At the DFT (LDA) level, Pb₂TiSnO₆ (lead titanium tin oxide) [I4/m] (+0.5% equibiaxial strain in (110)) shows a cell length a of 5.572 Å, a unit cell dimension c of 8.053 Å, a ρ_calc of 8.994 g/cm³, a mean nearest-neighbor separation of 2.087 Å, a shortest O–neighbor distance in the first coordination shell of 1.936 Å and a distance from oxygen to the furthest atom in its first coordination sphere of 2.064 Å. According to DFT-PBEsol, zinc metasilicate [Imm2] (uniaxial [100] strain of -1.2%) has a cell length a of 2.718 Å, a cell length b of 10.89 Å, a unit cell dimension c of 5.882 Å, a ρ_calc of 5.394 g/cm³, a mean nearest-neighbor separation of 1.830 Å and a shortest Zn–neighbor distance in the first coordination shell of 1.976 Å. Experimentally, unstrained ZnSiO3 (amorphous) has a density of 3.86 g/cm³ (glass). According to DFT-PBE, Zr7C3N4 [C2/m] (+0.8% biaxial strain in the (001) plane) has a cell length a of 14.45 Å, a cell length b of 3.313 Å, a unit cell dimension c of 8.021 Å, a ρ_calc of 6.830 g/cm³, a mean nearest-neighbor separation of 2.315 Å and a shortest N–neighbor distance in the first coordination shell of 2.311 Å. At the DFT (r2SCAN) level, Pb5C4Ge [P3m1] shows a cell length a of 3.853 Å, a unit cell dimension c of 16.39 Å, a ρ_calc of 9.118 g/cm³, a mean nearest-neighbor separation of 2.345 Å, a shortest C–neighbor distance in the first coordination shell of 2.273 Å and a distance from carbon to the furthest atom in its first coordination sphere of 2.351 Å. According to DFT-PBE, PbCd₅Se₆ (lead cadmium selenide) [P3m1] has a cell length a of 4.410 Å, a unit cell dimension c of 22.38 Å, a ρ_calc of 5.475 g/cm³, a mean nearest-neighbor separation of 2.707 Å, a shortest Pb–neighbor distance in the first coordination shell of 2.910 Å and a distance from lead to the furthest atom in its first coordination sphere of 3.130 Å. At the DFT-PBEsol level, Cu2InAlO4 [C2/m] (+1% biaxial strain in the (010) plane) shows a cell length a of 11.63 Å, a cell length b of 3.028 Å, a unit cell dimension c of 5.480 Å, a ρ_calc of 5.788 g/cm³, a mean nearest-neighbor separation of 1.902 Å and a shortest O–neighbor distance in the first coordination shell of 1.853 Å. According to DFT (r2SCAN), SSe₂TeZn₄ [P3m1] (+1% equibiaxial strain in (0001)) has a cell length a of 4.077 Å, a unit cell dimension c of 39.51 Å, a ρ_calc of 5.074 g/cm³, a mean nearest-neighbor separation of 2.442 Å, a shortest Te–neighbor distance in the first coordination shell of 2.571 Å and a distance from tellurium to the furthest atom in its first coordination sphere of 2.644 Å. According to DFT-PBE, NiAgCu₂ intermetallic [P2/m] has a cell length a of 4.526 Å, a cell length b of 2.701 Å, a unit cell dimension c of 4.548 Å, a ρ_calc of 9.248 g/cm³, a mean nearest-neighbor separation of 2.635 Å and an angle between the a and c axes of the conventional cell of 108.5 °. At the DFT (r2SCAN) level, GeSc₂Se₂Te₂ [I4̄m2] shows a cell length a of 5.672 Å, a unit cell dimension c of 11.58 Å, a ρ_calc of 5.133 g/cm³, a mean nearest-neighbor separation of 2.797 Å, a shortest Te–neighbor distance in the first coordination shell of 2.836 Å and a distance from tellurium to the furthest atom in its first coordination sphere of 2.941 Å. At the DFT-PBE level, LaAl₂B (lanthanum aluminum boride) [P6₂22] shows a cell length a of 5.611 Å, a unit cell dimension c of 8.260 Å, a ρ_calc of 4.505 g/cm³, a mean nearest-neighbor separation of 2.434 Å, a shortest B–neighbor distance in the first coordination shell of 2.203 Å and a distance from boron to the furthest atom in its first coordination sphere of 2.203 Å. According to DFT-PBE, O₄SiSn [C2] (+3% equibiaxial strain in (100)) has a cell length a of 5.298 Å, a cell length b of 9.712 Å, a unit cell dimension c of 9.272 Å, a ρ_calc of 2.936 g/cm³, a mean nearest-neighbor separation of 1.712 Å and a shortest Si–neighbor distance in the first coordination shell of 1.627 Å. According to r2SCAN+D3(BJ), AgNS2 [Imm2] (at 8 GPa) has a cell length a of 2.671 Å, a cell length b of 8.567 Å, a unit cell dimension c of 5.205 Å, a ρ_calc of 5.186 g/cm³, a mean nearest-neighbor separation of 1.765 Å and a shortest Ag–neighbor distance in the first coordination shell of 2.114 Å. According to DFT-PBEsol, PZT 50/50 [P4/mmm] has a cell length a of 4.052 Å, a unit cell dimension c of 8.020 Å, a ρ_calc of 8.190 g/cm³ and a mean nearest-neighbor separation of 2.139 Å. According to DFT (r2SCAN), In4BP5 [Cm] has a cell length a of 13.12 Å, a cell length b of 3.960 Å, a unit cell dimension c of 9.784 Å, a ρ_calc of 4.638 g/cm³, a mean nearest-neighbor separation of 2.330 Å and an angle between the a and c axes of the conventional cell of 118.3 °. According to PBE+U, MnFeTa₂O₈ (manganese iron tantalum oxide) [Cm] has a cell length a of 8.959 Å, a cell length b of 6.674 Å, a unit cell dimension c of 6.158 Å and an angle between the a and c axes of the conventional cell of 131.4 °. At the rVV10 level, TiFeTe₄ (titanium iron telluride) [P2/m] (-1% equibiaxial strain in (100)) shows a cell length a of 6.467 Å, a cell length b of 3.805 Å, a unit cell dimension c of 6.388 Å, a ρ_calc of 6.488 g/cm³, a mean nearest-neighbor separation of 2.680 Å and a shortest Fe–neighbor distance in the first coordination shell of 2.642 Å.